First-principles data

compound	symmetry	theory	remark	result
Al4MgS7	Pmn21	DFT-r2SCAN	signs depend on the cell's orientation	r23 (electronic contribution) -0.37 pm/V; r33 (electronic contribution) -0.06 pm/V; r13 (electronic contribution) -1.02 pm/V; r51 (electronic contribution) -1.09 pm/V; r42 (electronic contribution) -0.38 pm/V
low-cristobalite aluminum phosphate	C2221	DFT-r2SCAN	signs depend on the cell's orientation	r41 (electronic contribution) -0.09 pm/V; r52 (electronic contribution) -0.09 pm/V; r63 (electronic contribution) -0.09 pm/V
ZnSiN2	I-42d	DFT-r2SCAN	signs depend on the cell's orientation	r63 (electronic contribution) -0.53 pm/V
ordered Ga0.25Al0.75N	Pm	DFT-r2SCAN	signs depend on the cell's orientation	r11 (electronic contribution) 0.31 pm/V; r31 (electronic contribution) 0.10 pm/V; r21 (electronic contribution) 0.08 pm/V; r62 (electronic contribution) 0.08 pm/V